According to rVV10, SnTe2 [R-3m] (on the lattice of TiTe2) has a density of states within about 0.2 eV of the Fermi energy of 0.720 states/eV per atom and a mean carrier speed at the Fermi energy of 6.873 10⁵ m/s.

According to HSE12, gallium vanadate [C2/m] has a calculated energy band gap of 4.41 eV.

At the r2SCAN meta-GGA level, SrRuO3 [I4/mcm] (+2% uniaxial strain along [001], other dimensions held) shows an average nearest-neighbour interatomic distance of 2.113 Å, a shortest O–X distance (X in the first shell) of 1.983 Å and a longest O–neighbour distance in the first coordination sphere of 2.034 Å.

According to DFT (PBEsol), NiB4 [R-3m] (remark: without LO-TO splitting) has a top zone-centre optical mode of 955 cm-1.

According to HSE06 hybrid DFT, AgCuIn2Se3S [P1] has an average volume per atom of 25.6 Å3/atom.

At the GLLB-SC level, zinc-blende cadmium selenide (+1.5% uniaxial strain along [110]) shows a calculated Eg (direct) of 1.316 eV. As measured, unstrained CdSe (zincblende, F-43m) has a band gap of 1.7 eV (300 K).

At the r2SCAN meta-GGA level, Cd3Mg3S2Se4 [P3m1] shows a min. optical phonon freq. at Γ (imag. as negative) of 24.59 cm-1.

At the r2SCAN+SOC level, CaPdCuGa [R3m] shows an average volume per atom of 19.8 Å3/atom.

At the PET-OMAD-S (machine-learned potential) level, PbSnSe2 [P4/mmm] (-0.8% biaxial strain in the (001) plane) shows a min. optical phonon freq. at Γ (imag. as negative) of -43.91 cm-1.

According to MACE-MPA-0 (machine-learned potential), CrAl4 [Im-3m] has a formation energy of 0.09 eV/atom. In the lab, CrAl4 (ε) shows a formation enthalpy of -85.9 kJ/mol.

According to r2SCAN meta-GGA, Mg2PdNi [P4/mmm] has a formation energy of -0.39 eV/atom.

According to rigid-ion Morse (force field), BaMg2O3 [Immm] (at 4 GPa) has an average volume per atom of 12.9 Å3/atom.